Simulation summary

Calculations on Al4TeSeS2 [P3m1, No. 156] with MACE-MPA-0+D3(BJ) (machine-learned potential) yield an E_form of -0.64 eV per atom.
Calculations on Ba2MnCoO6 [P4/mmm] with MACE-MPA-0 (machine-learned potential) yield an incompressibility of 82 GPa.
With GGA-PBEsol, we obtain for delta2-MoN (+0.75% biaxial strain in the (0001) plane) an ε_⊥ (normal to the (0001) plane) of -0.435 %.
Calculations on Ga4Al2P5Sb [Cm, No. 8] (-1.6% biaxial strain in the (010) plane) with GGA-PBEsol yield a cell parameter a of 20.11 Å, a lattice parameter b of 3.970 Å, a c-axis lattice parameter of 6.699 Å, a ρ of 4.013 g/cm3, a mean NN distance of 2.352 Å and a smallest first-neighbour distance of phosphorus of 2.306 Å.
With r2SCAN+D3(BJ), we obtain for Mo4S4SeTe3 [Pm, No. 6] an E_form of -0.72 eV per atom.
With WC, we obtain for CrMoO6 [P4mm, No. 99] (remark: doubtful: it relaxed to a cell whose proportions differ from the given one's by over 8%) an E_form of -1.74 eV per atom.
Calculations on PdNi3GeSi3 [Pm, No. 6] with r²SCAN yield an atomic volume of 13.0 Å3/atom.
With r²SCAN, we obtain for delta′-NbN [P63/mmc] (started as P63/mmc (form 2)) a ρ of 8.333 g/cm3, a mean NN distance of 2.210 Å, a cell parameter a of 2.970 Å, a c-axis lattice parameter of 5.579 Å and a closest interatomic contact involving niobium of 2.210 Å. In experiments on it, a = 2.968, c = 5.535 Å (δ (NbN II), hexagonal, X-ray powder diffraction). In experiments on NbN (NaCl type, Fm-3m), the density is 8.4 g/cm³.
Calculations on Ag2NiGeO4 [Pmm2, No. 25] (+2% biaxial strain in the (001) plane, other dimensions held) with GGA-PBEsol yield a calculated E_gap of 0.00 eV.
With PBE+D3(BJ), we obtain for In4BP5 [Cm, No. 8] a CBM effective mass of 0.31 m0.
Calculations on cubic HfO2 [Fm-3m] with GGA-PBE yield a CBM effective mass of 0.85 m0.
Calculations on WZrS4 [P-6m2, No. 187] with LDA (remark: doubtful) yield a D(E) averaged from about 0.2 eV below to about 0.2 eV above E_F of 0.177 states/eV per atom.
With LDA, we obtain for a free-standing 2D crystal of InSe an ionization potential (IP) of 6.20 eV.
With GGA-PBE, we obtain for a sheet of Ga2SeS (remark: doubtful) an electron affinity of 4.18 eV.
Calculations on Sn2FeNbO6 [Pmm2] with WC yield a maximum local spin moment of 3.798 μ_B.
With PBEsol+D3, we obtain for MgGaAlO4 [Imma, No. 74] a calculated E_gap of 3.99 eV.
With GGA-PBE, we obtain for Sc4Fe2InAl [Pmmm, No. 47] (-2.4% biaxial strain in the (010) plane) a calculated E_gap of 0.00 eV.
Calculations on Hf2Zr2C3N [R3m, No. 160] (+3% uniaxial strain along [0001]) with LDA (VWN) yield a D(E) averaged from about 0.2 eV below to about 0.2 eV above E_F of 0.177 states/eV per atom.
Calculations on ZrPtSi2 [Pmc21, No. 26] (+1% uniaxial strain along [010]) with GGA-PBEsol yield a D(E) averaged from about 0.2 eV below to about 0.2 eV above E_F of 0.493 states/eV per atom, an energy difference ΔE with respect to the unstrained lattice of 0.900 meV atom⁻¹ and a σ_uniaxial (tensile > 0) of 1.958 GPa.
Calculations on Ba2RuNbO6 [P4/mmm] (+1% uniaxial strain along [110]) with CHGNet 0.3.0 (machine-learned potential) yield an energy difference ΔE with respect to the unstrained lattice of 0.587 meV atom⁻¹ and a σ_uniaxial (tensile > 0) of 1.292 GPa.
With GGA-PBEsol, we obtain for MnFe2Pd2Ni7 [P4mm, No. 99] (+2% biaxial strain in the (001) plane) a cell parameter a of 3.670 Å, a c-axis lattice parameter of 10.39 Å, a ρ of 9.378 g/cm3, a mean NN distance of 2.491 Å, a smallest first-neighbour distance of iron of 2.434 Å and a largest Fe–ligand distance in the first coordination shell of 2.595 Å.
Calculations on ZrSnS3Se [P3m1] (+0.75% biaxial strain in the (0001) plane) with rev-vdW-DF2 yield a hole effective mass (harmonic mean over directions) of 0.321 m0.
Calculations on WSiC2 [I-42d] (+2% biaxial strain in the (001) plane) with GGA-PBE yield a D(E) averaged from about 0.2 eV below to about 0.2 eV above E_F of 0.691 states/eV per atom.
With PBE+D3(BJ), we obtain for Ga4Te3Se [P3m1] an atomic volume of 28.6 Å3/atom.
With r²SCAN, we obtain for HfZrTi2O8 [C222, No. 21] (+3% uniaxial strain along [010], other dimensions held) (remark: doubtful) a CBM effective mass of 0.91 m0.
With GFN1-xTB (tight binding), we obtain for ZrNi6Si6 [P6/mmm, No. 191] an atomic volume of 14.2 Å3/atom.
Calculations on Ge3Si5 [Cm] (+3% biaxial strain in the (100) plane) with r²SCAN yield a largest Si–ligand distance in the first coordination shell of 2.488 Å and an ε_⊥ (normal to the (100) plane) of -1.551 %.
Calculations on In3Al3PAs5 [Cm, No. 8] with GGA-PBEsol yield a cell parameter a of 18.00 Å, a lattice parameter b of 4.138 Å, a c-axis lattice parameter of 8.259 Å, a ρ of 4.610 g/cm3, a mean NN distance of 2.490 Å and a β (conventional cell) of 103.3 degrees.
Calculations on K2MnCoF6 [P4/mmm, No. 123] with GGA-PBEsol (remark: not the ground state) yield a cell parameter a of 4.074 Å, a c-axis lattice parameter of 8.280 Å, a ρ of 3.699 g/cm3, a mean NN distance of 2.195 Å, a smallest first-neighbour distance of cobalt of 2.037 Å and a largest Co–ligand distance in the first coordination shell of 2.050 Å.
Calculations on ordered Cd0.5Zn0.5S [Cm, No. 8] (+5.4% shear strain between [100] and [010]) with GGA-PBEsol yield a mean NN distance of 2.372 Å, a smallest first-neighbour distance of zinc of 2.308 Å and a largest Zn–ligand distance in the first coordination shell of 2.383 Å.
Calculations on GeTe [P63/mmc, No. 194] (on the lattice of SnTe) with r²SCAN (remark: doubtful) yield a hole effective mass (harmonic mean over directions) of 0.159 m0. When GeTe (R3m) is measured, the hole mass is 0.3 m_e (2e+20 carriers per cm³, density-of-states).
With r²SCAN, we obtain for vacancy-ordered double perovskite Rb2SnCl6 (-3% uniaxial strain along [110]) (remark: doubtful) a hole effective mass (harmonic mean over directions) of 1.453 m0.